Simulation summary

Crystal  Space group  System  measured  Method  Remark  Result
Li4Fe4P2SbAs  I4mm, No. 107  -  -  PBE  doubtful: the average over energy may be far from the value at the Fermi level itself, and can even change the other way  density of states within about 0.4 eV of the Fermi energy 0.564 states/eV per atom
Ta2TiC3  C2/m, No. 12  (100) facet, 19.8 Å thick film  -  PBEsol  -  density of states within about 0.2 eV of the Fermi energy 0.332 states/eV per atom
NaNCO  R3m, No. 160  (11-20) facet, 5.2 Å thick film  -  r2SCAN  -  surface energy γ 0.28 J m-2
SnGeSeTe  R3m, No. 160  (11-20) facet, 8.4 Å thick film  -  r2SCAN+SOC  doubtful: it includes the strain energy of another functional's geometry  surface energy γ 0.19 J m-2
HfW2Ti5C8  C2/m, No. 12  neutral Ti vacancy (site 1 of 3), pure-element reservoirs, 32-atom supercell  -  PBE  -  E_f 6.77 eV
NbW2  Fmmm, No. 69  (010) facet, 6.8 Å thick film  -  PBE  -  density of states within about 0.2 eV of the Fermi energy 1.037 states/eV per atom
SrMgSe2  P4/mmm  -  -  r2SCAN  doubtful  electron band mass 0.16 m0
GaAl3B2N6  Cm  neutral Ga-on-Al antisite (site 1 of 3), 36-atom cell, from the pure elements  -  SevenNet-l3i5 (machine-learned potential)  -  E_f 1.86 eV
GeCrTe3  -  atomically thin sheet  -  PBE  -  max. atomic spin moment ms 2.986 Bohr magnetons
α-YAl3  -  (0001) facet, 4.6 Å thick film  -  PBEsol  -  surface energy γ 1.27 J m-2
MoReS2Se2  P1, No. 1  neutral native S interstitial, 24 atoms per supercell  -  PBE+D3(BJ)  doubtful: the cells may differ in a second way, such as a distortion that only some of them made, so their differences needn't come from the stated change  density of states within about 0.4 eV of the Fermi energy 0.317 states/eV per atom
fcc Cu  -  (110) facet, 6.3 Å thick film  Cu (Fm-3m): mean surface energy = 1.725 J/m²  WC  doubtful: it includes the strain energy of another functional's geometry  surface energy γ 1.89 J m-2
ordered Ge0.125Si0.875  R3, No. 146  -  -  GFN1-xTB (tight binding)  -  density of states within about 0.4 eV of the Fermi energy 0.230 states/eV per atom
GeBiSbTe4  Pm, No. 6  atomically thin sheet, 2L  -  PBE  doubtful  workfunction 4.97 eV
ordered Hf0.75Ti0.25Te2  P2/m, No. 10  -  -  PBE+D3(BJ)  -  average distance from Hf to its 6 nearest neighbors 2.858 Å
K2AgBi  Cmcm, No. 63  -  -  PBE  -  hole conductivity effective mass (directional harmonic mean) 1.260 m0
ordered Mg0.25Zn0.75O  R-3m, No. 166  N incorporated on the O sublattice (next to 6 Zn), 1 of 16 replaced  -  r2SCAN  -  theoretical E_LUMO − E_HOMO 0.000 eV
fluorite-type PtAl2  Fm-3m, No. 225  (110) facet, 10.4 Å thick film  -  PBEsol  -  surface energy γ 1.52 J m-2
ordered GaP0.75As0.25  R3m, No. 160  -  GaP0.75As0.25 (alloy, F-43m): band gap = 2.12 eV (300 K, indirect, single-crystal epitaxial film, optical measurement)  PBEsol  -  theoretical largest spacing between adjacent energy levels near the Fermi level 1.208 eV; theoretical E_LUMO − E_HOMO 1.208 eV
Pb2SnTiO6  I4/m, No. 87  (100) facet, 8.5 Å thick film  -  LAK  -  ionization potential 6.15 eV
Bi4Sb2Te9  P-1, No. 2  Ge incorporated on the Sb sublattice, 1 of 4 replaced  -  rVV10  -  energy of substitution 0.34 eV
InGa2Al2Sb5  R3m, No. 160  (11-20) facet, 6.6 Å thick film  -  r2SCAN0+D4  doubtful: the step to a band edge, which was taken from another method's bands, may not hold here  CBM depth below vacuum 4.32 eV
rock-salt ScN  -  (001) facet, 13.6 Å thick film  -  PBE  -  workfunction 3.56 eV
AlAs  -  (10-10) slab, ~14 Å thick  -  HSE06@PBE  -  CBM depth below vacuum 3.58 eV
In2GaAlAs4  R3m, No. 160  neutral Al on the As site (next to 1 Ga and 3 In), 32 atoms per supercell  -  r2SCAN  -  theoretical E_LUMO − E_HOMO 0.000 eV
IrPtSi2  Pmn21  (100) surface, 7.1 Å film  -  LDA  -  density of states within about 0.4 eV of the Fermi energy 0.439 states/eV per atom
SrFeCO2  P4/mmm, No. 123  Cr incorporated on the Fe sublattice, 1 of 6 replaced  -  PBE  -  cell parameter a 4.027 Å; lattice parameter c 3.714 Å; avg. dopant–NN distance (6 neighbors) 1.923 Å; per-atom volume change ΔV/V0 0.646 %
Hf2SSe2Te  P3m1  -  -  r2SCAN  doubtful  density of states within about 0.4 eV of the Fermi energy 0.119 states/eV per atom
Ga2PN  P-4m2, No. 115  -  -  r2SCAN  doubtful: it includes the strain energy of another functional's geometry  ΔH_mix relative to GaN (F-43m) and GaP (F-43m) 252.7 meV/atom
SnGeSi2O8  Imm2, No. 44  neutral H interstitial defect, pure-element reservoirs, 36-atom supercell  -  PBE+D3  doubtful: it includes the strain energy of another functional's geometry  E_f 2.12 eV
Ti2VS4Se2  P3m1  Sb substituting for Se (site 2 of 2), 1 in 8  -  LDA  -  density of states within about 0.4 eV of the Fermi energy 0.477 states/eV per atom; spin polarization near the Fermi level 17.89 %; total spin magnetic moment of the cell 3.724 Bohr magnetons; max. atomic spin moment ms 1.186 Bohr magnetons
2H-SiC  -  neutral F interstitial defect, 48 atoms per supercell  undoped SiC (2H, P63mc): band gap = 3.3 eV (indirect)  GFN1-xTB (tight binding)  -  theoretical largest spacing between adjacent energy levels near the Fermi level 2.730 eV; theoretical E_LUMO − E_HOMO 0.000 eV